DFT results

SnGe₂C₅ [R3m, no. 160] / GGA-PBEsol / volume 11.6 Å³/atom
Zr₃Co₆Al₂In [Immm, no. 71] / HISS (remark: doubtful) / volume 15.7 Å³/atom